formula & case & functional & remark & Gibbs energy barrier at 25 °C (largest rise from the reactants or any minimum reached first) [kJ/mol] & log10 of the Eyring rate per bond in s⁻¹ (25 °C, in pure water) \\
\hline
hydrolysis of the Ge–Si bond in the SiGe cluster model Ge(SiH3)2(OH)-SiH3 by H2O in aqueous solution & 3 further explicit waters, in pure water, direct path with no adduct & PBE0-D3(BJ)/SMD//B3LYP-D4 & this method missed its lab check; ωB97M-V's barriers for Ge and SiGe are far above those from measured etch rates & 159.8 & -15.2 \\